Computed values

Calculations on a (0001) slab of Zr₄GaPb₂N₂ (P3m1) (slab: large) with r2SCAN yield a r²SCAN adsorption energy of CO of -0.58 eV. With r2SCAN, we obtain for a (0001) slab of Li₇Hf₁₄N₁₈ (P3̄1m) a r²SCAN adsorption energy of CO of -0.43 eV. Calculations on PdAuBi3 (P21/m) (slab: large) with r2SCAN (remark: −0.36 eV on another face) yield a r²SCAN adsorption energy of CO of -0.67 eV. With r2SCAN, we obtain for a (001) slab of CsPdPtGe₂ (F222) (slab: large) a r²SCAN adsorption energy of CO of -0.35 eV. With r2SCAN, we obtain for La₃Ga₂Se₇ (P2₁) (slab: large) a r²SCAN adsorption energy of CO of -0.49 eV. With r2SCAN, we obtain for a (001) slab of Mn₃V₃O₈ (C2/m) a r²SCAN adsorption energy of CO of -1.20 eV. With r2SCAN, we obtain for a (100) slab of CsNb₂O₄ (Pmmn) a r²SCAN adsorption energy of CO of -0.36 eV. With r2SCAN, we obtain for a (010) slab of Ru₄ZnGeSi₃ (Cmcm) (slab: large) a r²SCAN adsorption energy of CO of -0.66 eV. Calculations on Ni2GaAlSi (P3m1) (slab: large) with r2SCAN (remark: −1.44 eV and −1.32 eV on other faces) yield a r²SCAN adsorption energy of CO of -1.24 eV. With r2SCAN, we obtain for a (100) slab of ReIr₃Al₅ (Cmmm) (slab: large) a r²SCAN adsorption energy of CO of -0.92 eV. Calculations on a (001) slab of La₅YIr₃ (Cm) (slab: large) with r2SCAN yield a r²SCAN adsorption energy of CO of -1.52 eV. With r2SCAN, we obtain for a (110) slab of MgZn₂F₆ (P4₂/mnm) a r²SCAN adsorption energy of CO of -0.50 eV.